OFR2 predicts that HfMn3Co3Ni in R-3m has a magnetic moment of 1.8 μB/atom.
r2SCAN+rVV10 gives triclinic VRuYO₆ in P1̄ a magnetic moment of 0.0 μB/atom.
r2SCAN predicts that monoclinic ScSi₂O₆ in C2/m has a magnetic moment of 0.0 μB/atom.
r2SCAN gives monoclinic Ir₂TiO₆ in P2₁/c a magnetic moment of 0.0 μB/atom.
r2SCAN predicts that V5Ru2Pt3 in P4/mmm (remark: the magnetic order is undecided) has a magnetic moment of 0.0 μB/atom.
r2SCAN+rVV10 gives monoclinic TiGaAsO₆ in P2₁/c a magnetic moment of 0.0 μB/atom.
r2SCAN+U+rVV10 predicts that Y2CoSnO6 in P21/c has a magnetic moment of 0.0 μB/atom.
r2SCAN predicts that orthorhombic BeMgH₄ in Pnma has a magnetic moment of 0.0 μB/atom.
r2SCAN gives cubic V₃TiSr₄O₁₂ in Im3̄m a magnetic moment of 0.1 μB/atom.
r2SCAN predicts that orthorhombic Cu₂TaSrAs₃ in Cmce has a magnetic moment of 0.0 μB/atom.
r2SCAN+rVV10 predicts that CrRuTe3 in Pm (remark: the magnetic order is undecided) has a magnetic moment of 0.7 μB/atom.
r2SCAN+rVV10 gives orthorhombic SnZn₃O₅ in Pmn2₁ a magnetic moment of 0.0 μB/atom.
r2SCAN+D4 predicts that monoclinic V₃CsSe₂S in P2₁/m has a magnetic moment of 0.0 μB/atom.
r2SCAN+U predicts that triclinic Cr₃NiO₆ in P1̄ has a magnetic moment of 0.0 μB/atom.
r2SCAN predicts that VMoC in R-3m has a magnetic moment of 0.0 μB/atom.
r2SCAN predicts that InGeSi in C2/m has a magnetic moment of 0.0 μB/atom.
r2SCAN gives tetragonal Sr₅As₂S₂ in P4̄m2 a magnetic moment of 0.0 μB/atom.
r2SCAN+rVV10 gives monoclinic SnZn₃Se₅ in Pm a magnetic moment of 0.0 μB/atom.
r2SCAN+rVV10 gives Fe2Au5As3 in Pmn21 (remark: the magnetic order is undecided) a magnetic moment of 0.2 μB/atom.
PBEsol predicts that YNi2Pd4 in Cmmm (remark: the magnetic order is undecided) has a magnetic moment of 0.2 μB/atom.
r2SCAN predicts that monoclinic VO₅As in Cc has a magnetic moment of 0.0 μB/atom.
r2SCAN+U+rVV10 predicts that Bi2NiHfO6 in P21/m has a magnetic moment of 0.0 μB/atom.
r2SCAN predicts that monoclinic SnZnBaSe₄ in Cc has a magnetic moment of 0.0 μB/atom.
r2SCAN predicts that rhombohedral Y₂Sr₃P₄ in R3 has a magnetic moment of 0.0 μB/atom.
r2SCAN gives monoclinic TiAl₂O₅ in C2/c a magnetic moment of 0.0 μB/atom.
r2SCAN gives BaPtS3 in Pnma a magnetic moment of 0.0 μB/atom.
r2SCAN predicts that SrCuIn5 in I-4m2 has a magnetic moment of 0.0 μB/atom.
r2SCAN gives orthorhombic BiTlKF₆ in Pmmm a magnetic moment of 0.0 μB/atom.
r2SCAN predicts that hexagonal Co₃H in P6₃/mmc has a magnetic moment of 1.3 μB/atom.
r2SCAN+U predicts that rhombohedral NiHgO₂ in R3̄m has a magnetic moment of 0.0 μB/atom.
r2SCAN+rVV10 predicts that AgSi3As5 in P2/c has a magnetic moment of 0.0 μB/atom.
r2SCAN predicts that ZrTa3Fe7Co in P3m1 has a magnetic moment of 1.4 μB/atom.